Computed values

InGaZnO$_4$ (amorphous), Ga atom (neighbours O at 1.89, 1.91, 1.96, 1.98 and 2.13 Å; nearest metal Ga at 3.14 Å), melt-quench model no. 5, without defects by HSE06 ΔSCF on r²SCAN geometries (remark: not checked against measurements; a learned potential made the glass) -> E$_B$(Ga 2p) − ⟨E$_B$(Ga 2p, defect-free film)⟩ 0.40 eV
beta-Ga2O3 (C2/m), Pb on Ga's site, charge +1, on the Ga site with 6 O at 1.94 to 2.07 Å, atom: Ga with 4 O at 1.82 to 1.86 Å, 3.4 Å from the defect by PBEsol ΔSCF on r²SCAN geometries (remark: such values missed their lab check, which had only other elements) -> ΔE$_B$(Ga 2p) relative to the same site in the perfect lattice 0.42 eV, Ga 2p binding energy minus its site-averaged value in the defect-free lattice 0.49 eV